Calculated properties

a BaAg5(11-21)/FeP2(010) stack was studied in r²SCAN+rVV10 (remark: this method failed a lab check: work of separation), where its work of separation (WoS) equals 1.63 J m⁻². a film of Ag(111) on Ca-terminated CaSnO3(010) (orthorhombic perovskite structure) was studied in r²SCAN+rVV10 (remark: this method failed a lab check: a work of adhesion's change between two substrates), where its interfacial cleavage energy equals 0.75 J m⁻², its adhesion work (no more than twice the surface energy of the metal) equals 0.75 J m⁻² and its contact angle θ equals 113 °. Within r²SCAN+rVV10, a Cr2O3(0001)/Fe2O3(0001) stack is found to have a work of separation (WoS) of 3.46 J m⁻², a closest atomic contact across the interface of 2.04 Å and an interface dipole of 0.76 eV. Within r²SCAN+rVV10, a Rh2P(111)/Ag2GeS3(010) stack (remark: this method failed a lab check: work of separation) is found to have a work of separation (WoS) of 1.45 J m⁻².